DFT (r2SCAN) predicts that NaLiMg2Zn2Al2Te8 in P-4 has a density of 4.22 g/cm³, an energy above competing phases of 31 meV/atom and a cohesive energy of 2.95 eV/atom. r²SCAN+rVV10 gives B2TeO6 in #2 a density of 4.29 g/cm³, an energy above competing phases of 39 meV/atom and a cohesive energy of 5.42 eV/atom. DFT (r2SCAN) predicts that TaNbC in #164 has a density of 11.33 g/cm³, an energy above competing phases of 5 meV/atom, a cohesive energy of 7.97 eV/atom and a states at Fermi level of 0.24 per eV per atom. DFT (r2SCAN) predicts that FeRuSi2 in #4 has a density of 7.21 g/cm³, an energy above competing phases of 28 meV/atom, a cohesive energy of 5.53 eV/atom and a states at Fermi level of 0.38 per eV per atom. DFT (r2SCAN) predicts that BaB2O4 in #60 has a density of 3.75 g/cm³, an energy above competing phases of 18 meV/atom and a cohesive energy of 6.57 eV/atom. Experiment gives BaB2O4 (β, R3c) a density of 3.85 g/cm³ (single crystal). DFT (r2SCAN) predicts that LaRu2SnN in Cmcm has a density of 8.65 g/cm³, an energy above competing phases of 105 meV/atom, a cohesive energy of 5.47 eV/atom and a states at Fermi level of 0.48 per eV per atom. DFT (r2SCAN) predicts that Zr4Al2C5 in #164 has a density of 5.75 g/cm³, an energy above competing phases of 64 meV/atom, a cohesive energy of 6.93 eV/atom and a states at Fermi level of 0.29 per eV per atom. DFT (r2SCAN) gives RbNi9CuZn8Te2 in #119 a density of 7.79 g/cm³, an energy above competing phases of 69 meV/atom, a cohesive energy of 3.26 eV/atom and a states at Fermi level of 0.38 per eV per atom. DFT (r2SCAN) gives ordered PtGe0.5Si0.5 in #4 a density of 11.94 g/cm³, an energy above competing phases of 185 meV/atom, a cohesive energy of 5.38 eV/atom and a states at Fermi level of 0.37 per eV per atom. r²SCAN+U gives Gd7Cu16MnO32 in P2 a density of 7.26 g/cm³ and an energy above competing phases of 35 meV/atom. DFT (r2SCAN) gives LiTiO(AsO4) in #62 a density of 3.78 g/cm³, an energy above competing phases of -15 meV/atom and a cohesive energy of 5.26 eV/atom. DFT (r2SCAN) predicts that NaSbO3 in #12 (no spin) has a density of 4.69 g/cm³ and a cohesive energy of 4.16 eV/atom. In the lab, NaSbO3 (brizziite, R-3) shows a density of 4.95 g/cm³ (calculated from X-ray cell). r²SCAN+U gives AuVO4 in #15 a density of 5.61 g/cm³ and an energy above competing phases of 30 meV/atom. DFT (r2SCAN) predicts that BaMg2Au4 in #139 has a density of 10.69 g/cm³, an energy above competing phases of 64 meV/atom, a cohesive energy of 3.37 eV/atom and a states at Fermi level of 0.30 per eV per atom. r²SCAN+rVV10 gives ordered Ge13Te1.5Se0.5 in #6 a density of 5.38 g/cm³, an energy above competing phases of 45 meV/atom and a cohesive energy of 3.85 eV/atom. r²SCAN+U gives Na3Fe5O9 in #15 a density of 3.81 g/cm³ and an energy above competing phases of 10 meV/atom.